Calculations on a (01-18) slab of CuPt-ordered Ga0.5Al0.5As with DD-RSH-CAM, as a correction to r2SCAN+rVV10 yield an electron affinity by DD-RSH-CAM of 3.58 eV and an ionisation energy by DD-RSH-CAM at the most stable face of 5.56 eV.